Simulation summary

r2SCAN predicts that La8SnBi5 (I-4) has a bulk modulus of 51 GPa.
HSE06 predicts that PbTeO3 (P41) has a calculated least direct gap of 4.05 eV.
RPA, on RPBE's structures gives the (112) surface of SrPd2Si2 (I4/mmm) an adsorption energy of CO in the RPA of -0.26 eV.
HSE06, as a correction to r²SCAN predicts that the BaTeO3(001) surface (P21/m, monoclinic) (atoms: as cut, against: SiC) has an ionisation energy by HSE06 of 6.12 eV and an electron affinity by HSE06 of 2.23 eV.
r²SCAN+U+rVV10 gives HgFe2O4 (Fd-3m) a bulk modulus of 170 GPa.
r²SCAN+rVV10 gives the ZnPbBiSb(0001) surface (R3m, rhombohedral) a surface energy of 0.4 J/m².
optB86b-vdW gives ZrTiTe4 (P2/m, monoclinic) a calculated band gap of 0.0 eV.
r²SCAN+D4 predicts that BiSb3Te6 (R3m, rhombohedral) has a formation energy of -0.2 eV per atom.